Simulation summary

SevenNet-l3i5 (machine-learned potential) gives Cs3As5O9 (P31m) a ΔHf of -1.46 eV/atom.
GGA-PBE predicts that rhombohedral Ba₂BiTaO₆ (remark: doubtful: it includes the strain energy of another functional's geometry) has a ΔE (vs. Amm2 phase) of -104.6 meV atom⁻¹.
GGA-PBEsol gives CaCdBiF (P4/nmm) a bulk elastic modulus of 47 GPa.
MACE-MPA-0 (machine-learned potential) predicts that ZnCdSb₂O₇ (Imma) (remark: without LO-TO splitting) has a highest optical phonon frequency at Γ of 825 cm^-1.
GGA-PBEsol gives Zr₃Si (P4₂/n) a volume of 20.0 A^3/atom.
AM05+U gives ErGa₃ (Pm3̄m) (15 GPa) a N(E) within ~0.2 eV of EF of 0.365 states/eV per atom, a ⟨vF⟩ of 7.350 10⁵ m/s, a spin polarization P close to the Fermi level of -9.67 % and a maximum site-projected spin moment of 2.978 Bohr magnetons.
SevenNet-l3i5 (machine-learned potential) predicts that TiTaRu₂ (P4/mmm) (+1% uniaxial deformation along [001]) has a strain energy of 0.357 meV atom⁻¹ and an axial stress under uniaxial loading (tensile positive) of 0.711 GPa.
MACE-MPA-0 (machine-learned potential) gives V₅P₄Br₄ (Cm) (+1% biaxial strain parallel to (001)) a volume of 20.2 A^3/atom.
WC predicts that Ag2GaAlS4 (I-4) has a directionally averaged hole effective mass (harmonic mean) of 0.538 m0.
TPSS predicts that Bi2SbSe3 (P3m1) (on the lattice of Bi2SbTe3) has a N(E) within ~0.4 eV of EF of 0.138 states/eV per atom.
GGA-PBEsol predicts that tetragonal PbTiO₃ (P4mm) (+3% uniaxial deformation along [110]) has an ε∞ (isotropic average) of 7.488 and an orientationally averaged refractive index in the long-wavelength limit of 2.736. As measured, unstrained PbTiO3 (P4mm) has an electronic permittivity of 6.25. As measured, unstrained PbTiO3 (tetragonal, P4mm) has a refractive index of 2.75 (at 589 nm).
rVV10+U predicts that Mn₂OSe (P4̄m2) has a magnetic moment of 0.00 Bohr magnetons per atom.